Compound & Space group & Case & Theory & Remark & Result \\
\hline
YAl$_{3}$N$_{4}$ & Cm & Rh$_\text{Al}$, ordered compound, not a random alloy, Wyckoff site 2a, 4 × N at d$_{avg}$ = 1.95 Å & DFT (r2SCAN) & this charge state isn't settled & Bader charge of the Rh atom in charge state 0 0.79 e; Bader charge of the Rh atom in charge state -1 0.61 e; Bader charge of the Rh atom in charge state -2 0.24 e \\
cristobalite-like GeSe2 & I-42d & Rh on Ge's site & r²SCAN+rVV10 & - & Bader charge of the Rh atom in charge state +1 0.30 e; Bader charge of the Rh atom in charge state 0 0.31 e; Bader charge of the Rh atom in charge state -3 0.29 e \\